Simulation summary

O vacancy in the vicinity of the a-SiO$_2$/a-Y$_2$O$_3$ interface, 5.3 Å into the amorphous Y2O3 from interface 1, at a site bonded to 3 Y by HSE06 (remark: one site in one model; this method missed its lab check) → transition level above valence band of amorphous Y2O3 (+1/0) 4.07 eV, transition level below conduction band of amorphous Y2O3 (+1/0) 1.08 eV, transition level above valence band of amorphous SiO2 (+1/0) 5.69 eV, transition level below conduction band of amorphous SiO2 (+1/0) 1.78 eV